First-principles data

| Formula | Space group | Case | Method | Calculated smallest direct gap [eV] |
|---|---|---|---|---|
| OsPSb | Pmn21 | on the lattice of OsAsSb | B1WC | 1.675 |
| Na<sub>2</sub>AgI<sub>3</sub> | Immm | - | HISS+SOC | 4.029 |